DFT results

DFT (r2SCAN) predicts that LaPd9Bi2 (space group P4/mmm, No. 123) has a distance between nearest palladium atoms of 2.86 Å, a d_NN(Pd–Bi) of 2.88 Å and a d_NN(La–Pd) of 2.94 Å. DFT (r2SCAN) gives Zr9C4O2 (space group P-3c1, No. 165) a d_NN(Zr–C) of 2.28 Å and a d_NN(Zr–O) of 2.32 Å. DFT (r2SCAN) predicts that YMn2Si (space group R3m, No. 160) has a distance between nearest manganese atoms of 2.42 Å, a d_NN(Mn–Si) of 2.47 Å and a d_NN(Y–Si) of 3.03 Å. DFT (r2SCAN) gives Na2TiPoO6 (space group R3, No. 146) a d_NN(Ti–O) of 1.91 Å, a d_NN(Po–O) of 2.02 Å and a d_NN(Na–O) of 2.32 Å. DFT (r2SCAN) predicts that Ti6Ga2As (space group P-62m, No. 189) has a d_NN(Ti–As) of 2.53 Å and a d_NN(Ti–Ga) of 2.61 Å. DFT (r2SCAN) predicts that Sc2OsGa (space group P4/mmm) has a d_NN(Sc–Os) of 2.78 Å and a d_NN(Sc–Ga) of 2.90 Å. DFT (r2SCAN) predicts that NaIn2F7 (space group Cmmm, No. 65) has a d_NN(In–F) of 2.07 Å and a d_NN(Na–F) of 2.83 Å. DFT (r2SCAN) gives NdMn4Al8 (space group I4/mmm, No. 139) a distance between nearest manganese atoms of 2.56 Å, a d_NN(Mn–Al) of 2.59 Å and a d_NN(Nd–Al) of 3.09 Å. DFT (r2SCAN) predicts that KGdBeS3 (space group Cmcm) has a d_NN(Be–S) of 2.07 Å, a d_NN(Gd–S) of 2.74 Å and a d_NN(K–S) of 3.25 Å. DFT (r2SCAN) predicts that Pd4Cu3Zn2 (space group P-3m1) has a distance between nearest copper atoms of 2.50 Å, a d_NN(Cu–Zn) of 2.50 Å, a d_NN(Pd–Zn) of 2.57 Å and a d_NN(Pd–Cu) of 2.58 Å. r2SCAN+rVV10 gives K2Hg2Br5 (space group C2/m, No. 12) a d_NN(Hg–Br) of 2.72 Å and a d_NN(K–Br) of 3.21 Å. r2SCAN+rVV10 predicts that KTmGeCl6 (space group P312, No. 149) has a d_NN(Tm–Cl) of 2.60 Å, a d_NN(Ge–Cl) of 2.66 Å and a d_NN(K–Cl) of 3.09 Å. r2SCAN+rVV10 predicts that C9H14N4O3 (space group Pc, No. 7) has a d_NN(C–H) of 1.08 Å, a d_NN(C–O) of 1.22 Å, a distance between nearest nitrogen atoms of 1.30 Å and a d_NN(C–N) of 1.34 Å. DFT (r2SCAN) predicts that CaCu2ZnAl (space group Imm2, No. 44) has a d_NN(Cu–Al) of 2.43 Å, a d_NN(Cu–Zn) of 2.45 Å and a d_NN(Ca–Cu) of 3.07 Å. r2SCAN+rVV10 predicts that C16H19IO3S (space group P-1, No. 2) has a d_NN(C–H) of 1.08 Å, a d_NN(C–O) of 1.36 Å, a distance between nearest carbon atoms of 1.37 Å, a d_NN(O–S) of 1.45 Å and a d_NN(C–I) of 2.10 Å. DFT (r2SCAN) predicts that BaCaZn2 (space group Amm2) has a distance between nearest zinc atoms of 2.57 Å, a d_NN(Ca–Zn) of 3.08 Å and a d_NN(Ba–Zn) of 3.38 Å. DFT (r2SCAN) predicts that Zr4NbNi4P4 (space group I4/m, No. 87) has a d_NN(Ni–P) of 2.26 Å, a d_NN(Zr–P) of 2.69 Å and a d_NN(Nb–P) of 2.72 Å. DFT (r2SCAN) predicts that Ca3PtAu (space group P21/c) has a distance between nearest platinum atoms of 2.85 Å, a d_NN(Ca–Pt) of 2.88 Å and a d_NN(Ca–Au) of 2.98 Å. r2SCAN+rVV10 predicts that C17H10AgF5N4O2 (space group P-1, No. 2) has a d_NN(C–H) of 1.08 Å, a d_NN(C–O) of 1.23 Å, a d_NN(C–N) of 1.32 Å, a d_NN(C–F) of 1.33 Å, a distance between nearest carbon atoms of 1.38 Å and a d_NN(Ag–N) of 2.27 Å. r2SCAN+rVV10 gives C20H34N6NiO4 (space group P-1, No. 2) a d_NN(N–H) of 1.02 Å, a d_NN(H–C) of 1.08 Å, a d_NN(C–O) of 1.25 Å, a distance between nearest carbon atoms of 1.39 Å, a d_NN(N–C) of 1.43 Å and a d_NN(N–Ni) of 2.06 Å. r2SCAN+rVV10 gives SrInBi (space group P3m1, No. 156) a d_NN(In–Bi) of 3.03 Å and a d_NN(Sr–In) of 3.38 Å. DFT (r2SCAN) gives FeNi9Ga2 (space group P4/mmm, No. 123) a d_NN(Fe–Ni) of 2.47 Å, a distance between nearest nickel atoms of 2.47 Å and a d_NN(Ni–Ga) of 2.50 Å. r2SCAN+rVV10 gives Sr3MgP (space group Pm-3m, No. 221) a d_NN(Sr–P) of 2.95 Å and a d_NN(Sr–Mg) of 4.17 Å. DFT (r2SCAN) predicts that Pt6Zn5Ge (space group Immm, No. 71) has a d_NN(Pt–Ge) of 2.58 Å and a d_NN(Pt–Zn) of 2.59 Å.